Simulation summary

compound  space group  case  functional  remark  result
CoIr  I4₁/amd, tetragonal  -  HISS  -  magnetization M 1.03 μB per atom
LuO₃Y  R3̄, rhombohedral  -  DFT-PBEsol  -  shear modulus (VRH average) 68.09 GPa; Young's modulus (Voigt–Reuss–Hill average) 178.0 GPa; C11 278.3 GPa; C12 139.6 GPa; C13 99.55 GPa
Ga₄Ir₂Rh  I4/mmm, tetragonal  neutral Rh_Ir, 28-atom cell  DFT-HSE06  -  DOS near EF (about ±0.4 eV) 0.325 states/eV per atom
auricupride (AuCu₃)  -  Rh_Cu, 4.17% Rh  PBEsol+DMFT  -  largest screened d-shell local moment in the paramagnetic phase 0.090 Bohr magnetons; highest instantaneous on-site magnetic moment of the d electrons 1.110 Bohr magnetons
In3S4  I41/amd  Pt substituting for In (4-fold site), 1 in 12  DFT-r2SCAN  -  substitutional energy -0.12 eV
W3GaAl3Ge2  C2  -  optPBE-vdW  -  DOS near EF (about ±0.2 eV) 0.313 states/eV per atom
Ca₄GeN₈Sn₃  R3̄m, rhombohedral  neutral V_N (next to 3 Ca, 1 Ge and 2 Sn), 32-atom cell, from the pure elements  DFT-HSE06  doubtful: it includes the strain energy of another functional's geometry  energy of formation 2.52 eV
GaAl3P2As2  Amm2  neutral As vacancy, 32-atom cell, from the pure elements  DFT-r2SCAN  -  energy of formation 4.24 eV
Mn₃RuS₆  R3̄, rhombohedral  neutral V_Mn (site 2 of 2), 30-atom cell, from the pure elements  PET-OMat-S (machine-learned potential)  not the ground state  energy of formation 1.93 eV
Rh7In  Fm-3m  Ag substituting for In, 1 in 4  DFT-HSE06  -  DOS near EF (about ±0.4 eV) 0.735 states/eV per atom
(3 1 1) L12 NbRh₃ surface  -  7.0 Å film  r2SCAN+rVV10  -  DOS near EF (about ±0.2 eV) 0.973 states/eV per atom
CdCs₂S₂  Ibam, orthorhombic  neutral Sᵢ, 50-atom cell  DFT-HSE06  -  computed largest gap near EF 3.261 eV; computed energy gap between occupied and unoccupied states 3.261 eV
Mo₂S₈SnW  P6̄m2, hexagonal  neutral V_S (site 1 of 4), 48-atom cell  r2SCAN+D3(BJ)  -  average displacement of first-nearest-neighbor atoms away from the defect site -0.033 angstrom; maximum atomic displacement in the host lattice 0.037 angstrom
TlSe-type GaInSe₂  -  -  AM05  -  DOS near EF (about ±0.4 eV) 0.144 states/eV per atom
CoGe2  I4/mcm  (101) surface, 9.4 Å film  BLYP  -  vacuum work function 4.07 eV
dihafnium silicide  I4/mcm, tetragonal  Ga_Hf, 1 in 16  PET-OMat-S (machine-learned potential)  -  substitutional energy 1.55 eV